Computed values

## the reaction ZnF2* → ZnF* + F* on Ru(0001)
harmonic transition-state theory on rev-vdW-DF2 results
remark: this method missed its lab check on barriers; no saddle was found on the path
log10 k<sub>fwd</sub> (s⁻¹) at 200 °C: 11.6
log10 k<sub>fwd</sub> (s⁻¹) at 300 °C: 12.1
log10 k<sub>fwd</sub> (s⁻¹) at 400 °C: 12.5
log10 k<sub>b</sub> (s⁻¹ per site, unit coverages) at 300 °C: 10.8
log10 of the reactive sticking probability at 300 °C: 0.0

## the reaction SiIOH* → SiOH* + I* on Ru/Si-terminated CsCl-type RuSi(110)
harmonic transition-state theory on optB88-vdW//rev-vdW-DF2 results
remark: the same calculation in rev-vdW-DF2 missed its lab check on barriers
log10 k<sub>fwd</sub> (s⁻¹) at 200 °C: 11.4
log10 k<sub>fwd</sub> (s⁻¹) at 300 °C: 11.5
log10 k<sub>fwd</sub> (s⁻¹) at 400 °C: 11.7
log10 k<sub>b</sub> (s⁻¹ per site, unit coverages) at 300 °C: 8.5

## SiHF<sub>2</sub>(ads) → SiF<sub>2</sub>(ads) + H(ads) on the Ir(111) surface
harmonic transition-state theory on r²SCAN+rVV10//rev-vdW-DF2 results
remark: the same calculation in rev-vdW-DF2 missed its lab check on barriers; the saddle is mainly another motion than the bond's breaking
log10 k<sub>fwd</sub> (s⁻¹) at 200 °C: 11.8
log10 k<sub>fwd</sub> (s⁻¹) at 300 °C: 11.8
log10 k<sub>fwd</sub> (s⁻¹) at 400 °C: 11.9
log10 k<sub>b</sub> (s⁻¹ per site, unit coverages) at 300 °C: 1.6

## formation of MoCl<sub>2</sub>* and Cl* from MoCl<sub>3</sub>* on the Mo/N-terminated β-Mo<sub>2</sub>N(001) slab
harmonic transition-state theory on RPBE//rev-vdW-DF2 results
log10 k<sub>fwd</sub> (s⁻¹) at 200 °C: 12.4
log10 k<sub>fwd</sub> (s⁻¹) at 300 °C: 12.4
log10 k<sub>fwd</sub> (s⁻¹) at 400 °C: 12.4
log10 k<sub>b</sub> (s⁻¹ per site, unit coverages) at 300 °C: 9.3

## the reaction Ta(NH2)F4* → TaF4* + NH2* on N-terminated ε-TaN(10-11)
harmonic transition-state theory on r²SCAN+rVV10//rev-vdW-DF2 results
remark: the same calculation in rev-vdW-DF2 missed its lab check on barriers; an earlier saddle may be higher
log10 k<sub>fwd</sub> (s⁻¹) at 200 °C: 6.8
log10 k<sub>fwd</sub> (s⁻¹) at 300 °C: 8.0
log10 k<sub>fwd</sub> (s⁻¹) at 400 °C: 8.8
log10 k<sub>b</sub> (s⁻¹ per site, unit coverages) at 300 °C: 1.3

## CHC(O)CF(O)O(ads) → CHC(O)CFO(ads) + O(ads) on the Cu(111) surface
harmonic transition-state theory on r²SCAN+rVV10//rev-vdW-DF2 results
remark: the same calculation in rev-vdW-DF2 missed its lab check on barriers
log10 k<sub>fwd</sub> (s⁻¹) at 200 °C: 9.3
log10 k<sub>fwd</sub> (s⁻¹) at 300 °C: 10.0
log10 k<sub>fwd</sub> (s⁻¹) at 400 °C: 10.5
log10 k<sub>b</sub> (s⁻¹ per site, unit coverages) at 300 °C: 5.2

## surface reaction BCl_ads + H_ads → HCl_ads + B_ads on Mo(110)
harmonic transition-state theory on RPBE//rev-vdW-DF2 results
remark: probably too high; only an estimate, as no saddle converged
log10 of the forward rate constant in s⁻¹ at 200 °C, per site at unit coverages: -5.9
log10 of the forward rate constant in s⁻¹ at 300 °C, per site at unit coverages: -2.3
log10 of the forward rate constant in s⁻¹ at 400 °C, per site at unit coverages: 0.3
log10 k<sub>b</sub> (s⁻¹ per site, unit coverages) at 300 °C: 13.1

## COOH* → CO<sub>2</sub>* + H* on Co/Si-terminated CoSi(100)
harmonic transition-state theory on optB88-vdW//rev-vdW-DF2 results
remark: the same calculation in rev-vdW-DF2 missed its lab check on barriers
log10 k<sub>fwd</sub> (s⁻¹) at 200 °C: 1.9
log10 k<sub>fwd</sub> (s⁻¹) at 300 °C: 3.9
log10 k<sub>fwd</sub> (s⁻¹) at 400 °C: 5.3
log10 k<sub>b</sub> (s⁻¹ per site, unit coverages) at 300 °C: 3.9

## RuCl4(a) + Al(a) → RuCl3(a) + AlCl(a) on RuAl(100) (Al-terminated)
harmonic transition-state theory on rev-vdW-DF2 results
remark: this method missed its lab check on barriers; the saddle is only one stage's, and another may be higher; DFT didn't follow the whole path
log10 of the forward rate constant in s⁻¹ at 200 °C, per site at unit coverages: 8.4
log10 of the forward rate constant in s⁻¹ at 300 °C, per site at unit coverages: 9.2
log10 of the forward rate constant in s⁻¹ at 400 °C, per site at unit coverages: 9.7

## reaction Co(iPr-amd)* → Co(CH3CH(CH3)NC(CH2)NCH(CH3)CH3)* + H* on Si-terminated CoSi2(111), iPr-amd: N,N'-diisopropylacetamidinate
harmonic transition-state theory on RPBE//rev-vdW-DF2 results
log10 k<sub>fwd</sub> (s⁻¹) at 200 °C: -6.0
log10 k<sub>fwd</sub> (s⁻¹) at 300 °C: -2.7
log10 k<sub>fwd</sub> (s⁻¹) at 400 °C: -0.4
log10 k<sub>b</sub> (s⁻¹ per site, unit coverages) at 300 °C: 8.0

## cyclo[CCCH<sub>2</sub>CH<sub>2</sub>CHCHCH<sub>2</sub>CH]* + O* → cyclo[CCCH<sub>2</sub>CHCHCHCH<sub>2</sub>CH]* + OH* on Rh(211)
harmonic transition-state theory on RPBE//rev-vdW-DF2 results
log10 of the forward rate constant in s⁻¹ at 200 °C, per site at unit coverages: -4.2
log10 of the forward rate constant in s⁻¹ at 300 °C, per site at unit coverages: -1.2
log10 of the forward rate constant in s⁻¹ at 400 °C, per site at unit coverages: 1.0
log10 k<sub>b</sub> (s⁻¹ per site, unit coverages) at 300 °C: -2.7

## CCN* → CN* + C* step on the Al-terminated (001) facet of θ-CuAl<sub>2</sub>
harmonic transition-state theory on optB88-vdW//rev-vdW-DF2 results
remark: the same calculation in rev-vdW-DF2 missed its lab check on barriers; the surface itself rearranges
log10 k<sub>fwd</sub> (s⁻¹) at 200 °C: -7.0
log10 k<sub>fwd</sub> (s⁻¹) at 300 °C: -3.5
log10 k<sub>fwd</sub> (s⁻¹) at 400 °C: -1.0

## reaction Al(iPr-amd)(CH3)2* → Al(iPr-amd)(CH3)* + CH3* on Al/Ni-terminated NiAl(110), iPr-amd: N,N'-diisopropylacetamidinate
harmonic transition-state theory on RPBE//rev-vdW-DF2 results
remark: the reactant is unbound in this method, so this means little
log10 k<sub>fwd</sub> (s⁻¹) at 200 °C: 0.2
log10 k<sub>fwd</sub> (s⁻¹) at 300 °C: 1.9
log10 k<sub>fwd</sub> (s⁻¹) at 400 °C: 3.1

## surface reaction CH<sub>3</sub>CO_ads → CH<sub>3</sub>_ads + CO_ads over Co(0001)
harmonic transition-state theory on optB88-vdW//rev-vdW-DF2 results
remark: the same calculation in rev-vdW-DF2 missed its lab check on barriers
log10 k<sub>fwd</sub> (s⁻¹) at 200 °C: 4.8
log10 k<sub>fwd</sub> (s⁻¹) at 300 °C: 6.4
log10 k<sub>fwd</sub> (s⁻¹) at 400 °C: 7.5
log10 k<sub>b</sub> (s⁻¹ per site, unit coverages) at 300 °C: 0.4

## MoOCl<sub>2</sub>* → MoOCl* + Cl* on the Si-terminated Mo<sub>5</sub>Si<sub>3</sub>(110) surface
harmonic transition-state theory on optB88-vdW//rev-vdW-DF2 results
remark: the same calculation in rev-vdW-DF2 missed its lab check on barriers; the barrier may be too low, as DFT didn't follow the whole path; the saddle is mainly another motion than the bond's breaking
log10 k<sub>fwd</sub> (s⁻¹) at 200 °C: 5.6
log10 k<sub>fwd</sub> (s⁻¹) at 300 °C: 7.0
log10 k<sub>fwd</sub> (s⁻¹) at 400 °C: 8.1
log10 k<sub>b</sub> (s⁻¹ per site, unit coverages) at 300 °C: 5.1

## reaction SiHOC(CH3)(CHC(CH3)(O))* → acac* + SiH* on Ni/Si-terminated NiSi(010) (axes b < a < c), acac: acetylacetonate
harmonic transition-state theory on r²SCAN+rVV10//rev-vdW-DF2 results
remark: the same calculation in rev-vdW-DF2 missed its lab check on barriers
log10 k<sub>fwd</sub> (s⁻¹) at 200 °C: 12.0
log10 k<sub>fwd</sub> (s⁻¹) at 300 °C: 12.1
log10 k<sub>fwd</sub> (s⁻¹) at 400 °C: 12.2
log10 k<sub>b</sub> (s⁻¹ per site, unit coverages) at 300 °C: 5.5

## HCl* + O* → OH* + Cl* on an Si-terminated TaSi<sub>2</sub>(10-12) slab
harmonic transition-state theory on rev-vdW-DF2 results
remark: this method missed its lab check on barriers; the surface itself rearranges
log10 of the forward rate constant in s⁻¹ at 200 °C, per site at unit coverages: 9.3
log10 of the forward rate constant in s⁻¹ at 300 °C, per site at unit coverages: 9.6
log10 of the forward rate constant in s⁻¹ at 400 °C, per site at unit coverages: 9.8
log10 k<sub>b</sub> (s⁻¹ per site, unit coverages) at 300 °C: 5.7

## surface reaction SiI<sub>3</sub>CH<sub>2</sub>CHCH<sub>2</sub>* → SiI<sub>2</sub>CH<sub>2</sub>CHCH<sub>2</sub>* + I* on the Si-terminated PtSi(011) surface (axes b < a < c)
harmonic transition-state theory on optB88-vdW//rev-vdW-DF2 results
remark: the same calculation in rev-vdW-DF2 missed its lab check on barriers; the barrier may be too low, as DFT didn't follow the whole path
log10 k<sub>fwd</sub> (s⁻¹) at 200 °C: 8.8
log10 k<sub>fwd</sub> (s⁻¹) at 300 °C: 9.5
log10 k<sub>fwd</sub> (s⁻¹) at 400 °C: 10.0
log10 k<sub>b</sub> (s⁻¹ per site, unit coverages) at 300 °C: -2.2
log10 of the reactive sticking probability at 300 °C: 0.0

## cleavage of hydrogen from surface-bound SiH<sub>3</sub>, with SiH<sub>2</sub> and H both staying adsorbed, on C54-TiSi<sub>2</sub>(111) terminated by silicon
harmonic transition-state theory on rev-vdW-DF2 results
remark: this method missed its lab check on barriers
log10 k<sub>fwd</sub> (s⁻¹) at 200 °C: 10.9
log10 k<sub>fwd</sub> (s⁻¹) at 300 °C: 11.3
log10 k<sub>fwd</sub> (s⁻¹) at 400 °C: 11.5
log10 k<sub>b</sub> (s⁻¹ per site, unit coverages) at 300 °C: 9.4

## the reaction TiI4* + AlH3* → AlH3I* + TiI3* on Al-terminated γ-TiAl(110)
harmonic transition-state theory on rev-vdW-DF2 results
remark: this method missed its lab check on barriers; an adsorbed state has a lower form, perhaps behind a barrier; only an estimate, as no saddle converged; further bonds break past the saddle
log10 of the forward rate constant in s⁻¹ at 200 °C, per site at unit coverages: 11.1
log10 of the forward rate constant in s⁻¹ at 300 °C, per site at unit coverages: 11.1
log10 of the forward rate constant in s⁻¹ at 400 °C, per site at unit coverages: 11.2

## CH<sub>3</sub>CHOH(ads) → CH<sub>3</sub>CHO(ads) + H(ads) on the W(110) surface
harmonic transition-state theory on r²SCAN+rVV10//rev-vdW-DF2 results
remark: the same calculation in rev-vdW-DF2 missed its lab check on barriers
log10 k<sub>fwd</sub> (s⁻¹) at 200 °C: 9.1
log10 k<sub>fwd</sub> (s⁻¹) at 300 °C: 9.7
log10 k<sub>fwd</sub> (s⁻¹) at 400 °C: 10.2
log10 k<sub>b</sub> (s⁻¹ per site, unit coverages) at 300 °C: -4.4

## reaction SiF* + H* → HF* + Si* on Si-terminated Mo<sub>3</sub>Si(110)
harmonic transition-state theory on RPBE//rev-vdW-DF2 results
log10 of the forward rate constant in s⁻¹ at 200 °C, per site at unit coverages: -4.4
log10 of the forward rate constant in s⁻¹ at 300 °C, per site at unit coverages: -1.2
log10 of the forward rate constant in s⁻¹ at 400 °C, per site at unit coverages: 1.0
log10 k<sub>b</sub> (s⁻¹ per site, unit coverages) at 300 °C: 5.4

## reaction NH3* + I* → NH2* + HI* on Si-terminated ZrSi2(021) (axes c < a < b)
harmonic transition-state theory on optB88-vdW//rev-vdW-DF2 results
remark: the same calculation in rev-vdW-DF2 missed its lab check on barriers
log10 of the forward rate constant in s⁻¹ at 200 °C, per site at unit coverages: -0.5
log10 of the forward rate constant in s⁻¹ at 300 °C, per site at unit coverages: 1.8
log10 of the forward rate constant in s⁻¹ at 400 °C, per site at unit coverages: 3.4
log10 k<sub>b</sub> (s⁻¹ per site, unit coverages) at 300 °C: 8.1

## dissociation step *Al(C<sub>2</sub>H<sub>5</sub>)<sub>3</sub>F → *Al(C<sub>2</sub>H<sub>5</sub>)<sub>2</sub>F + *C<sub>2</sub>H<sub>5</sub> on the (110) facet of IrAl terminated by both Al and Ir
harmonic transition-state theory on r²SCAN+rVV10//rev-vdW-DF2 results
remark: the same calculation in rev-vdW-DF2 missed its lab check on barriers; a bond is so stretched that an adsorbate may be little more than its pieces
log10 k<sub>fwd</sub> (s⁻¹) at 200 °C: 12.8
log10 k<sub>fwd</sub> (s⁻¹) at 300 °C: 13.0
log10 k<sub>fwd</sub> (s⁻¹) at 400 °C: 13.1

## WOI<sub>3</sub>* → WOI<sub>2</sub>* + I* on the Si-terminated tetragonal WSi<sub>2</sub>(112) surface
harmonic transition-state theory on RPBE//rev-vdW-DF2 results
remark: the surface itself rearranges
log10 k<sub>fwd</sub> (s⁻¹) at 200 °C: 12.5
log10 k<sub>fwd</sub> (s⁻¹) at 300 °C: 12.4
log10 k<sub>fwd</sub> (s⁻¹) at 400 °C: 12.4
log10 k<sub>b</sub> (s⁻¹ per site, unit coverages) at 300 °C: 4.7

## the reaction cyclo[CCHCHCHCH]* → cyclo[CCCHCHCH]* + H* on Al-terminated Al3Ta(110)
harmonic transition-state theory on optB88-vdW//rev-vdW-DF2 results
remark: the same calculation in rev-vdW-DF2 missed its lab check on barriers
log10 k<sub>fwd</sub> (s⁻¹) at 200 °C: 1.2
log10 k<sub>fwd</sub> (s⁻¹) at 300 °C: 3.3
log10 k<sub>fwd</sub> (s⁻¹) at 400 °C: 4.8
log10 k<sub>b</sub> (s⁻¹ per site, unit coverages) at 300 °C: 7.6

## the reaction B2* → 2 B* on Si-terminated NiSi2(111)
harmonic transition-state theory on r²SCAN+rVV10//rev-vdW-DF2 results
remark: the same calculation in rev-vdW-DF2 missed its lab check on barriers
log10 k<sub>fwd</sub> (s⁻¹) at 200 °C: -7.0
log10 k<sub>fwd</sub> (s⁻¹) at 300 °C: -3.5
log10 k<sub>fwd</sub> (s⁻¹) at 400 °C: -1.0
log10 k<sub>b</sub> (s⁻¹ per site, unit coverages) at 300 °C: 9.6

## CNH<sub>2</sub>* → CNH* + H* on the Si-terminated NbSi<sub>2</sub>(10-12) surface
harmonic transition-state theory on optB88-vdW//rev-vdW-DF2 results
remark: the same calculation in rev-vdW-DF2 missed its lab check on barriers; the surface itself rearranges
log10 k<sub>fwd</sub> (s⁻¹) at 200 °C: 4.5
log10 k<sub>fwd</sub> (s⁻¹) at 300 °C: 6.1
log10 k<sub>fwd</sub> (s⁻¹) at 400 °C: 7.2
log10 k<sub>b</sub> (s⁻¹ per site, unit coverages) at 300 °C: 1.4

## NH* dissociation to H* and N* on the Si/Ti-terminated Ti<sub>5</sub>Si<sub>3</sub>(0001) surface
harmonic transition-state theory on r²SCAN+rVV10//rev-vdW-DF2 results
remark: the same calculation in rev-vdW-DF2 missed its lab check on barriers; run without spin, with rev-vdW-DF2's change with spin added; the program warned about an electronic state
log10 k<sub>fwd</sub> (s⁻¹) at 200 °C: 3.3
log10 k<sub>fwd</sub> (s⁻¹) at 300 °C: 5.0
log10 k<sub>fwd</sub> (s⁻¹) at 400 °C: 6.2
log10 k<sub>b</sub> (s⁻¹ per site, unit coverages) at 300 °C: -6.7

## Br loss from SiBrCH3* to give SiCH3* and Br* on the Si-terminated (10-11) facet of hexagonal-phase MoSi2
harmonic transition-state theory on RPBE//rev-vdW-DF2 results
remark: the surface itself rearranges; no saddle, as the path falls straight to the products
log10 k<sub>fwd</sub> (s⁻¹) at 200 °C: 9.3
log10 k<sub>fwd</sub> (s⁻¹) at 300 °C: 9.8
log10 k<sub>fwd</sub> (s⁻¹) at 400 °C: 10.1
log10 k<sub>b</sub> (s⁻¹ per site, unit coverages) at 300 °C: 5.6

## reaction CH<sub>3</sub>NCCH<sub>2</sub>* → CH<sub>3</sub>NC* + CH<sub>2</sub>* on Si-terminated MnP-type RhSi(011) (axes b < a < c)
harmonic transition-state theory on r²SCAN+rVV10//rev-vdW-DF2 results
remark: the same calculation in rev-vdW-DF2 missed its lab check on barriers
log10 k<sub>fwd</sub> (s⁻¹) at 200 °C: -2.3
log10 k<sub>fwd</sub> (s⁻¹) at 300 °C: 0.4
log10 k<sub>fwd</sub> (s⁻¹) at 400 °C: 2.3
log10 k<sub>b</sub> (s⁻¹ per site, unit coverages) at 300 °C: 8.5
log10 of the reactive sticking probability at 300 °C: 0.0